Calculated properties

Q: What does RPBE//rev-vdW-DF2 give for SiH$_{2}$CH$_{3}$* → SiHCH$_{3}$* + H* on Cu(111)?
A: The activation barrier from the adsorbed reactant is 0.34 eV.

Task: estimate the rev-vdW-DF2 result for Mo(CH$_{3}$NCH$_{2}$)* → Mo* + CH$_{3}$NCH$_{2}$* on the Si-terminated (110) surface of Mo$_{3}$Si (remark: this method missed its lab check).
Answer: activation barrier from the adsorbed reactant 1.09 eV

Q: What does r2SCAN+rVV10//rev-vdW-DF2 give for the reaction cyclo[CH2CH2CH2CH2CH2CH2CH2CH2]* → cyclo[CH2CH2CH2CH2CH2CH2CH2CH]* + H* on Al-terminated θ-CuAl2(001) (remark: the same calculation in rev-vdW-DF2 missed its lab check)?
A: The activation barrier from the adsorbed reactant is 1.40 eV and the energy of the transition state relative to the gas-phase reactant is 0.87 eV.

Task: estimate the RPBE//rev-vdW-DF2 result for the reaction Al(N(CH$_{3}$)$_{2}$)F$_{2}$* → AlF$_{2}$* + N(CH$_{3}$)$_{2}$* on Al/Ni-terminated NiAl(110).
Answer: activation barrier from the adsorbed reactant 0.88 eV and energy of the transition state relative to the gas-phase reactant -0.26 eV